| compound | case | method | result |
|---|---|---|---|
| antipolar orthorhombic (Pbca) Hf0.5Zr0.5O2 doped with 6.25 cat.% Ce | film constrained in plane to the (111) net of the polar phase, biaxially strained by 0%, own lowest-energy orientation, alloy modeled by one Hf15Zr15Ce2O64 SQS | r2SCAN+rVV10 | mean q_B(Ce) 2.41 e; mean q_B(Hf) 2.73 e; mean q_B(Zr) 2.69 e; mean q_B(O) -1.35 e |
| polar Pca2₁ phase of HfO2 with 6.25 cat.% Ce | (001) film, -2% biaxial strain, one Hf30Ce2O64 SQS | r2SCAN+rVV10 | mean q_B(Ce) 2.41 e; mean q_B(Hf) 2.73 e; mean q_B(O) -1.35 e |
| polar Pca2₁ phase of HfO2 with 12.5 cat.% Ce | (111) film, +2% biaxial strain, one Hf28Ce4O64 SQS | r2SCAN+rVV10 | mean q_B(Ce) 2.41 e; mean q_B(Hf) 2.73 e; mean q_B(O) -1.35 e |